{"formula": "tetragonal P42/nmc Hf0.5Zr0.5O2 co-doped with Al on 6.25% of cation sites and F on 3.12% of anion sites", "case": "σ = 0, single SQS configuration, Hf15Zr15Al2O62F2", "xc": "r2SCAN+rVV10", "mean Z* of Al [e]": 3.25, "mean Z* of Hf [e]": 5.24, "mean Z* of Zr [e]": 5.31, "mean Z* of O [e]": -2.61, "mean Z* of F [e]": -1.51}